Formula  Space group  Functional  Result
orthorhombic CoGeMoRh5  Pmmm  DFT-HSE06  volume 13.3 Å³ per atom
cubic As4BC4Li  P-43m  DFT-r2SCAN  volume 30.5 Å³ per atom
tetragonal Au2BaMgZn  I-4m2  DFT-PBEsol  volume 23.1 Å³ per atom
rhombohedral BiInTe2  R3m  DFT-HSE06  formation energy -0.25 eV per atom